First-principles data

Within r²SCAN+rVV10, a surface Ir atom (bonded to H and 9 Ir; 1.2 Å below the adsorbate-free surface's top heavy atom) beside intact adsorbed SiH(NMe2)3 on Ir(111), with a quarter layer of O in fcc hollows (2×2) (coverage 0.98 per nm²) (remark: at best metastable, as a reacted form is lower) is found to have a bond length Ir-H of 1.70 Å, a shortest bond length Ir-Ir of 2.72 Å and a longest bond length Ir-Ir of 2.75 Å.